Calculated properties

formula & space group & case & method & remark & result \\
\hline
MnAl5 & P6322 & (10-10) surface, 8.2 Å film & DFT-r2SCAN & doubtful: it includes the strain energy of another functional's geometry & surface energy 1.69 J/m2 \\
Hf$_{3}$Zr$_{3}$GaSb$_{2}$ & P$\bar{6}$2m, #189 & - & PET-OMat-S (machine-learned potential) & - & bulk modulus 114 GPa \\
ordered PtNiGe$_{1.25}$Si$_{0.75}$ & Cm, #8 & neutral V$_{Ge}$ center (site 3 of 4), 32-atom cell, μ$_{i}$ = μ$_{i}$(pure element) & DFT-PBEsol & - & formation energy 1.35 eV \\
Cu$_{3}$SbS$_{4}$ & Pmn2$_{1}$, #31 & Hg$_{Cu}$ center (site 1 of 2), sublattice concentration 1/12 & DFT-PBEsol & - & substitution energy 0.36 eV \\
HfRhNiSn & F$\bar{4}$3m, #216 & neutral Ni$_{Sn}$ center, 32-atom cell, μ$_{i}$ = μ$_{i}$(pure element) & MACE-MPA-0 (machine-learned potential) & - & formation energy 0.70 eV \\
Ti$_{2}$NbAl$_{3}$ & P$\bar{3}$m1, #164 & W$_{Nb}$ center, sublattice concentration 1/6 & DFT-PBEsol & - & substitution energy 0.26 eV \\
PbO$_{2}$ & C2/m, #12 & (110) facet, 8.8-Å-thick slab & DFT (LDA) & doubtful: it includes the strain energy of another functional's geometry & surface energy 1.31 J/m2 \\
Ti3Nb2CN4 & I4mm & neutral N vacancy (site 2 of 4), 50-atom cell & DFT-r2SCAN & - & mean outward shift of the defect site's first shell of neighbours 0.105 Å; largest shift of a host atom 0.112 Å \\